Calculated properties

Within r²SCAN ΔSCF on r²SCAN+rVV10 geometries, a surface Ir atom (bonded to 9 Ir, and to Ge of the adsorbate; level with the adsorbate-free surface's top heavy atom) beside intact adsorbed GeCl4 on bare Ir(111) (coverage 0.98 per nm²) (remark: its lab check passed, but had no case like this; partly dissociated, with a bond stretched by over 18%; at best metastable, as a reacted form is lower) is found to have a binding energy of the Ir 4f7/2 photoemission line (zero at the Fermi level, calibrated using one measured line) of 60.54 eV, an Ir 4f7/2 core-level shift with respect to the substrate line of -0.27 eV, an initial-state contribution to the Ir 4f7/2 core-level shift relative to the substrate peak of -0.42 eV and a final-state (screening) contribution to the Ir 4f7/2 binding energy shift from the substrate line of 0.15 eV.